DFT results

Compound, Symmetry, System, experiment, Method, Remark, Result
CoPd, P3m1, "+2.4% uniaxial strain along [0001], other dimensions held", "unstrained CoPd (phase not stated): ordered moment = 2 μB (for Co, neutron diffraction)", GGA-PBE, -, DOS near EF (about ±0.2 eV) 1.073 states/eV per atom; spin polarization near the Fermi level -68.65 %; maximum atom-resolved spin moment 2.058 μB; E_strain 6.970 meV/atom; uniaxial normal stress (compression negative) 6.663 GPa
AuGaAl, F-43m, on the lattice of CuGaAl, -, GGA-PBE, -, DOS near EF (about ±0.2 eV) 0.260 states/eV per atom; average band velocity magnitude at EF 12.03 10⁵ m/s
InGa3N3Sb, "P3m1, trigonal", -, -, LDA, -, DOS near EF (about ±0.2 eV) 0.150 states/eV per atom
HfZr2Nb2N5, "I4mm, tetragonal", pressure: 5 GPa, -, GGA-PBEsol, -, DOS near EF (about ±0.2 eV) 0.336 states/eV per atom
IrCoNiAl3, P4mm, on the lattice of IrPtNiAl3, -, GGA-PBEsol, -, "DOS near EF (about ±0.2 eV) 0.487 states/eV per atom; spin polarization near the Fermi level 5.64 %; maximum atom-resolved spin moment 0.346 μB; direction-averaged Drude plasma frequency 4.403 eV; ħω_p,ab 4.078 eV; product of resistivity and electron mean free path, averaged over directions 12.32 10⁻¹⁶ Ω m²"
W2MoGeSi5, "Cm, monoclinic", "(100) biaxial strain, ε = +2%", -, GGA-PBEsol, -, DOS near EF (about ±0.2 eV) 0.117 states/eV per atom; E_strain 17.45 meV/atom; ⟨σ∥⟩ (tension positive) 9.980 GPa
NaYBi6, P4/mmm, at 1.5 GPa, -, RPBE, -, DOS near EF (about ±0.2 eV) 0.468 states/eV per atom
AgNaO, "P4/mmm, tetragonal", pressure: 2.5 GPa, -, LDA, doubtful, DOS near EF (about ±0.2 eV) 0.071 states/eV per atom